At the PET-MAD-S 1.6 (machine-learned potential) level, KTlAu2I4 in I222 (-1.2% biaxial strain in the (010) plane) shows a cell volume per atom of 38 Å³/atom. According to SevenNet-0 (machine-learned potential), Al3In2N5 in Immm (on the lattice of Sc3In2N5) (remark: without LO-TO splitting) has a highest optical phonon frequency at Γ of 577 cm⁻¹.